Crystal, Symmetry, Case, Functional, Result
Ga2 Ni1 Pt1 Zr8, P422, -, HSE03, DOS within ~0.4 eV of E_F 0.998 states/eV per atom
Pt3 Ru2, R3̄m, -, r2SCAN meta-GGA, DOS within ~0.4 eV of E_F 1.010 states/eV per atom
Ga2 Y1 Zn2, P4/nmm, -, TASK, DOS within ~0.4 eV of E_F 0.214 states/eV per atom
Ir2Co3Ni3, Pmm2, 1 + 1 superlattice, r2SCAN meta-GGA, DOS within ~0.4 eV of E_F 0.877 states/eV per atom; spin polarization near the Fermi level -44.62 %; maximum local spin moment 2.051 Bohr magnetons
HfTaCr4, F-43m, -, WC, DOS within ~0.4 eV of E_F 0.753 states/eV per atom
Cd2ScN, R-3m, -, OFR2, DOS within ~0.4 eV of E_F 0.620 states/eV per atom
Mn1 Ni6 Pt1, P4/mmm, "m/n superlattice, m = 1, n = 1", PBEsol+SOC, DOS within ~0.4 eV of E_F 1.444 states/eV per atom; maximum local spin moment 3.103 Bohr magnetons; highest atom-resolved orbital moment m_L in absolute value 0.086 Bohr magnetons
Co1 Cu1 F4, P4̄2₁m, "m/n superlattice, m = 2, n = 2", DFT (PBEsol), DOS within ~0.4 eV of E_F 0.747 states/eV per atom; spin polarization near the Fermi level -89.79 %; maximum local spin moment 2.811 Bohr magnetons
Ag3 Cu3 Ti2, P2₁/m, "m/n superlattice, m = 2, n = 2", r2SCAN meta-GGA, DOS within ~0.4 eV of E_F 0.649 states/eV per atom
Ge1 Hf2 N4 O2 Zr1, P4mm, "m/n superlattice, m = 1, n = 1", N12, DOS within ~0.4 eV of E_F 0.055 states/eV per atom
Ag1 Fe1 Y2, P4/mmm, -, LDA (VWN), DOS within ~0.4 eV of E_F 0.771 states/eV per atom; maximum local spin moment 0.000 Bohr magnetons
P1 Sn1 Ti2, P6₃/mmc, -, TPSS, DOS within ~0.4 eV of E_F 0.723 states/eV per atom